| Compound | Space group | Functional | Result |
|---|---|---|---|
| rocksalt ScS | - | SCAN | density of states within about 0.2 eV of the Fermi level 0.513 states/eV per atom; mean Fermi velocity 7.543 10⁵ m/s |
| ScCu2InO4 | P-3m1 | PBE+U+D3(BJ)-ATM | shear modulus (Hill average) 38.20 GPa; Young's modulus (Hill average) 104.4 GPa; elastic constant C11 190.0 GPa; elastic constant C12 69.77 GPa; elastic constant C13 91.69 GPa |